Calculated properties

Formula & Symmetry & Functional & Calculated band gap E_g [eV] \\
\hline
CdCs₂S₂ & Ibam & r²SCAN+D3(BJ)-ATM & 2.90 \\
HgMg₃O₄ & Cmmm & vdW-DF3-opt1 & 0.75 \\
BiGa₃SeTe₅ & Cm & hybrid DFT (HSE06) & 0.52 \\
Ti₂ZrN & C2/m & MS-PBEl & 0.00 \\